formula  space group  system  method  remark  Arrhenius activation energy at 300 °C of the net-transport (not tracer) diffusivity of Y (along a) [eV]  log10 of the net-transport (not tracer) diffusivity of Y in cm²/s at 100 °C (along a)  log10 of the net-transport (not tracer) diffusivity of Y in cm²/s at 300 °C (along a)  log10 of the net-transport (not tracer) diffusivity of Y in cm²/s at 400 °C (along a)
yttrium monosilicide (YSi)  #63  0.2 at.% excess Y  RPBE + transition-state theory with r2SCAN vibrations  the same calculation in r2SCAN missed its lab check on diffusion in compounds; a lower path may exist  3.22  -46.4  -31.2  -27.0